hydroxyl-covered monoclinic ZrO2(-111) with a bridging OH density of 4.5 × 10¹⁴ cm⁻², surface O atom (bonded to 3 Zr, and to Al of the adsorbate; 0.9 Å below the adsorbate-free surface's top heavy atom) beside the adsorbed product of the step O-H* + AlMe2Cl → O-AlMeCl* + CH4, θ = 0.75 nm⁻² by r2SCAN on r2SCAN+rVV10 geometries (remark: the product may have lower forms) => Bader atomic charge q(O) in the electronic ground state -1.49 e, atoms-in-molecules (AIM) charge on O with the core vacancy present and its charge counted -0.90 e
alpha-Al2O3 (space group R-3c), Ga on Al's site next to Hf on Al's site, charge +1 by DFT (r2SCAN) => O Bader charge averaged over 3 atoms located 1.5 Å from the center of the defect -1.53 e, O Bader charge averaged over 3 atoms located 2.8 Å from the center of the defect -1.56 e, O Bader charge averaged over 3 atoms located 2.9 Å from the center of the defect -1.55 e, Al Bader charge averaged over 3 atoms located 2.9 Å from the center of the defect 2.52 e, Al Bader charge averaged over 2 atoms located 3.0 Å from the center of the defect 2.52 e
clean monoclinic HfO2(-111) surface, surface O atom (bonded to 2 Hf, and to Ga of the adsorbate; level with the adsorbate-free surface's top heavy atom) beside the adsorbed product of the step GaEt3 → GaEt2* + Et*, θ = 0.76 nm⁻² by r2SCAN on r2SCAN+rVV10 geometries (remark: the product may have lower forms) => Bader atomic charge q(O) in the electronic ground state -1.29 e, atoms-in-molecules (AIM) charge on O with the core vacancy present and its charge counted -0.78 e
hexagonal lanthanum sesquioxide, Sr_La–Zr_La complex, defect charge of 0 by DFT (r2SCAN) => O Bader charge averaged over 2 atoms located 4.0 Å from the center of the defect -1.42 e, q_Bader(O) for one atom 4.1 Å from the defect center -1.43 e, q_Bader(O) for one atom 4.7 Å from the defect center -1.45 e, La Bader charge averaged over 2 atoms located 5.1 Å from the center of the defect 2.08 e, q_Bader(O) for one atom 5.2 Å from the defect center -1.37 e
α-cristobalite SiO2(101) with 4.9 Q³ silanols/nm², O atom (in BrHOSb; bonded to H and Sb; accepting an H bond from O, donating an H bond to O) of the adsorbed product of the step O-SbBr2* + H2O → O-SbBr(OH)* + HBr (earlier: SbBr3 binds at O-H and loses Br as HBr), θ = 0.61 nm⁻² by r2SCAN on r2SCAN+rVV10 geometries (remark: the product may have lower forms; less sure, as electrons probably drifted into a level that the hole pulls down) => atoms-in-molecules (AIM) charge on O with the core vacancy present and its charge counted -0.79 e, Bader electrons gained by the adsorbate upon core-hole creation (overestimates the charge transfer) 0.17
c-diindium trioxide, Mo_In–Zn_In complex, charge state +2, at the In site coordinated by 6 O at 2.13–2.23 Å by DFT (r2SCAN) => q_Bader(O) for one atom 3.9 Å from the defect center -1.26 e, q_Bader(In) for one atom 4.3 Å from the defect center 1.94 e, q_Bader(In) for one atom 4.9 Å from the defect center 1.94 e
α-quartz germanium(IV) oxide (space group P3_121, #152), V_O–V_O complex, defect charge of +2 by DFT (r2SCAN) (remark: the vacancy's electrons may be shared out unevenly) => O Bader charge averaged over 2 atoms located 4.3 Å from the center of the defect -1.25 e, O Bader charge averaged over 2 atoms located 4.4 Å from the center of the defect -1.26 e, q_Bader(Ge) for one atom 4.4 Å from the defect center 2.48 e, O Bader charge averaged over 2 atoms located 6.2 Å from the center of the defect -1.28 e, q_Bader(Ge) for one atom 7.2 Å from the defect center 2.49 e, q_Bader(Ge) for one atom 7.3 Å from the defect center 2.49 e
hydroxylated wurtzite ZnO(10-10) slab with surface densities of 3.0 terminal OH, 3.0 bridging OH and 3.0 H2O per nm², surface O atom (bonded to H and 3 Zn; donating an H bond to O; 1.8 Å below the adsorbate-free surface's top heavy atom) beside reacted acetylacetone (enol) (split into C5H7O2 (on Zn) and H (on O)), θ = 0.75 nm⁻² by r2SCAN on r2SCAN+rVV10 geometries (remark: other products may be lower) => Bader atomic charge q(O) in the electronic ground state -1.31 e, atoms-in-molecules (AIM) charge on O with the core vacancy present and its charge counted -0.86 e
anatase TiO2 (space group I41/amd), Mg on Ti's site next to Y on Ti's site, charge -1 by DFT (r2SCAN) => q_Bader(O) for one atom 3.0 Å from the defect center -1.20 e, q_Bader(O) for one atom 3.2 Å from the defect center -1.20 e, Ti Bader charge averaged over 2 atoms located 3.4 Å from the center of the defect 2.32 e, q_Bader(O) for one atom 3.7 Å from the defect center -1.20 e, q_Bader(O) for one atom 4.1 Å from the defect center -1.19 e, q_Bader(O) for one atom 5.9 Å from the defect center -1.13 e